DFT results

At the r²SCAN level, O9 Si4 Sr1 (space group C2) shows a static dielectric constant of 9.